{"compound": "LaNaGeSe4", "space_group": "Ama2, orthorhombic", "method": "r²SCAN with spin-orbit coupling", "spin splitting at the valence edge in r2SCAN [meV]": 6, "Rashba coefficient of the valence edge in r2SCAN [eV Å]": 0.15, "share of the valence edge's spins on one axis in r2SCAN [%]": 100, "overall share of the valence edge's spins on one axis in r2SCAN [%]": 100, "spin splitting at the conduction edge in r2SCAN [meV]": 0.000}
{"compound": "Ga9Sb7H2Te2", "space_group": "Amm2, orthorhombic", "method": "r²SCAN with spin-orbit coupling", "spin splitting at the valence edge in r2SCAN [meV]": 19, "Rashba coefficient of the valence edge in r2SCAN [eV Å]": 1.00, "share of the valence edge's spins on one axis in r2SCAN [%]": 100, "overall share of the valence edge's spins on one axis in r2SCAN [%]": 100, "spin splitting at the conduction edge in r2SCAN [meV]": 4}
{"compound": "CsI3Cl2", "space_group": "Amm2, orthorhombic", "method": "r²SCAN with spin-orbit coupling", "spin splitting at the valence edge in r2SCAN [meV]": 201, "spin splitting at the conduction edge in r2SCAN [meV]": 36, "Rashba coefficient of the conduction edge in r2SCAN [eV Å]": 0.31, "share of the conduction edge's spins on one axis in r2SCAN [%]": 91, "overall share of the conduction edge's spins on one axis in r2SCAN [%]": 91}
{"compound": "BiAgP2Se6", "space_group": "R3, rhombohedral", "method": "r²SCAN with spin-orbit coupling", "spin splitting at the valence edge in r2SCAN [meV]": 92, "spin splitting at the conduction edge in r2SCAN [meV]": 383, "valley splitting of the valence edge in r2SCAN [meV]": 92}
{"compound": "TlRb2IBr2", "space_group": "P-3m1, trigonal", "method": "r²SCAN with spin-orbit coupling", "spin splitting at the valence edge in r2SCAN [meV]": 0.000, "Rashba coefficient of the valence edge in r2SCAN [eV Å]": 0.00, "spin splitting at the conduction edge in r2SCAN [meV]": 0.000, "Rashba coefficient of the conduction edge in r2SCAN [eV Å]": 0.00, "valley splitting of the valence edge in r2SCAN [meV]": 0.000}
{"compound": "antimony selenoiodide", "space_group": "Pnma, orthorhombic", "method": "r²SCAN with spin-orbit coupling", "spin splitting at the valence edge in r2SCAN [meV]": 0.000, "Rashba coefficient of the valence edge in r2SCAN [eV Å]": 0.00, "spin splitting at the conduction edge in r2SCAN [meV]": 0.000, "Rashba coefficient of the conduction edge in r2SCAN [eV Å]": 0.00, "valley splitting of the valence edge in r2SCAN [meV]": 0.000}
{"compound": "GaHg3OF7", "space_group": "P3m1, trigonal", "method": "r²SCAN with spin-orbit coupling", "spin splitting at the valence edge in r2SCAN [meV]": 24, "Rashba coefficient of the valence edge in r2SCAN [eV Å]": 0.15, "spin splitting at the conduction edge in r2SCAN [meV]": 1, "Rashba coefficient of the conduction edge in r2SCAN [eV Å]": 0.08, "share of the conduction edge's spins on one axis in r2SCAN [%]": 50}
{"compound": "antimony telluroiodide", "space_group": "P3m1, trigonal", "method": "r²SCAN with spin-orbit coupling", "spin splitting at the valence edge in r2SCAN [meV]": 175, "Rashba coefficient of the valence edge in r2SCAN [eV Å]": 1.81, "share of the valence edge's spins on one axis in r2SCAN [%]": 50, "overall share of the valence edge's spins on one axis in r2SCAN [%]": 50, "spin splitting at the conduction edge in r2SCAN [meV]": 212}
{"compound": "Sb2TeSe2", "space_group": "Cm, monoclinic", "method": "r²SCAN with spin-orbit coupling", "spin splitting at the valence edge in r2SCAN [meV]": 46, "spin splitting at the conduction edge in r2SCAN [meV]": 2, "Rashba coefficient of the conduction edge in r2SCAN [eV Å]": 0.09, "share of the conduction edge's spins on one axis in r2SCAN [%]": 74, "overall share of the conduction edge's spins on one axis in r2SCAN [%]": 74}
{"compound": "bismuth monochloride", "space_group": "C2/m, monoclinic", "method": "r²SCAN with spin-orbit coupling", "spin splitting at the valence edge in r2SCAN [meV]": 0.000, "Rashba coefficient of the valence edge in r2SCAN [eV Å]": 0.00, "spin splitting at the conduction edge in r2SCAN [meV]": 0.000, "Rashba coefficient of the conduction edge in r2SCAN [eV Å]": 0.00, "valley splitting of the valence edge in r2SCAN [meV]": 0.000}
{"compound": "Cs2AgPdI5", "space_group": "Pmm2", "method": "r²SCAN with spin-orbit coupling", "spin splitting at the valence edge in r2SCAN [meV]": 1, "Rashba coefficient of the valence edge in r2SCAN [eV Å]": 0.05, "share of the valence edge's spins on one axis in r2SCAN [%]": 96, "overall share of the valence edge's spins on one axis in r2SCAN [%]": 93, "spin splitting at the conduction edge in r2SCAN [meV]": 6}
{"compound": "Li2GePo3", "space_group": "Cmc21, orthorhombic", "method": "r²SCAN with spin-orbit coupling", "spin splitting at the valence edge in r2SCAN [meV]": 48, "Rashba coefficient of the valence edge in r2SCAN [eV Å]": 0.99, "share of the valence edge's spins on one axis in r2SCAN [%]": 94, "overall share of the valence edge's spins on one axis in r2SCAN [%]": 87, "spin splitting at the conduction edge in r2SCAN [meV]": 16}